Task: estimate the DFT (r2SCAN) result for triclinic Ag₁₆Cu₈PtO₄(PO₄)₇ (P1).
Answer: shear modulus μ 19 GPa and Young's modulus (Y) 52 GPa

Task: estimate the DFT (r2SCAN) result for monoclinic ordered AgIn₀.₅Ga₀.₅O₂ (C2/m).
Answer: shear modulus μ 39 GPa and Young's modulus (Y) 106 GPa

Q: What does DFT (r2SCAN) give for triclinic Na₄WO₅ (P1̄)?
A: The shear modulus μ is 48 GPa and the Young's modulus (Y) is 117 GPa.

Task: estimate the DFT (r2SCAN) result for SrLa8Ir5 (C2/m).
Answer: shear modulus μ 15 GPa and Young's modulus (Y) 40 GPa

Task: estimate the DFT (r2SCAN) result for tetragonal CeRuPN (P4/nmm).
Answer: shear modulus μ 52 GPa and Young's modulus (Y) 134 GPa

Task: estimate the r2SCAN+rVV10 result for Cs2WO4 (Pnma).
Answer: shear modulus μ 10 GPa and Young's modulus (Y) 27 GPa

Q: What does DFT (r2SCAN) give for hexagonal Hf₂GeP (P6₃/mmc)?
A: The shear modulus μ is 74 GPa and the Young's modulus (Y) is 188 GPa.

Q: What does DFT (r2SCAN) give for beta-Ca₃N₂?
A: The shear modulus μ is 41 GPa and the Young's modulus (Y) is 105 GPa.

Q: What does DFT (r2SCAN) give for orthorhombic TaIrSi (Pnma)?
A: The shear modulus μ is 140 GPa and the Young's modulus (Y) is 359 GPa.

Task: estimate the DFT (r2SCAN) result for tetragonal LiPd₆As (I4/mmm).
Answer: shear modulus μ 48 GPa and Young's modulus (Y) 132 GPa

Task: estimate the DFT (r2SCAN) result for cubic ErZr₃Ir₂ (Fd3̄m).
Answer: shear modulus μ 30 GPa and Young's modulus (Y) 84 GPa

Q: What does r2SCAN+rVV10 give for orthorhombic MgHg₂Se₂S (Cmc2₁)?
A: The shear modulus μ is 14 GPa and the Young's modulus (Y) is 39 GPa.

Q: What does DFT (r2SCAN) give for tetragonal FeRh₅Al₄ (P4/mmm)?
A: The shear modulus μ is 111 GPa and the Young's modulus (Y) is 285 GPa.

Task: estimate the r2SCAN+U result for Co3Fe4(PO4)6 (P-1).
Answer: shear modulus μ 60 GPa and Young's modulus (Y) 154 GPa

Task: estimate the DFT (PBEsol) result for rhombohedral Cu₅Ge (R32).
Answer: shear modulus μ 47 GPa and Young's modulus (Y) 129 GPa

Q: What does DFT (r2SCAN) give for tetragonal Y₂Pt₄AlSi₃ (P4̄m2)?
A: The shear modulus μ is 38 GPa and the Young's modulus (Y) is 107 GPa.